Task: estimate the MS2 result for RbKAuAs in No. 11 (remark: doubtful: it includes the strain energy of another functional's geometry).
Answer: energy of formation -0.48 eV/atom

Q: What does r²SCAN give for Ga5N4P in Imm2?
A: The energy of formation is -0.48 eV/atom.

Q: What does AM05 give for InGa2Sb3 in No. 25 (remark: doubtful: it includes the strain energy of another functional's geometry)?
A: The energy of formation is -0.12 eV/atom.

Q: What does PBEsol give for LaIn in No. 63?
A: The energy of formation is -0.47 eV/atom.

Q: What does PBEsol+D3(BJ) give for Rb2AuCuSe2 in No. 12?
A: The energy of formation is -0.60 eV/atom.

Task: estimate the r2SCAN+SOC result for Ti5WIn2 in No. 139.
Answer: energy of formation -0.18 eV/atom

Q: What does LDA give for tetragonal SiS2 in I-42d?
A: The energy of formation is -0.75 eV/atom.
When SiS2 (Ibam) is measured, the formation enthalpy is -250.6 kJ/mol (298 K).

Task: estimate the r2SCAN+SOC result for InGa2BSb3P in No. 8.
Answer: energy of formation 0.01 eV/atom